First-principles data

MgGa2TeO6 [C2/c] was studied in DFT-r2SCAN, where its Ga NQCC (absolute value) equals 19.4 MHz, its highest pure quadrupole resonance frequency of gallium equals 10.4 MHz, its principal component of the electric field gradient at the tellurium site equals -33.3 ×10²¹ V/m² and its asymmetry parameter η of the Te EFG tensor equals 0.57.
Within DFT-r2SCAN, PdRhNiTa [Pmmm] is found to have a Ni NQCC (absolute value) of 17.5 MHz, a highest pure quadrupole resonance frequency of nickel of 8.81 MHz, a principal component of the electric field gradient at the rhodium site of -8.23 ×10²¹ V/m², an asymmetry parameter η of the Rh EFG tensor of 0.34, a principal component of the electric field gradient at the palladium site of 6.46 ×10²¹ V/m² and an asymmetry parameter η of the Pd EFG tensor of 0.97.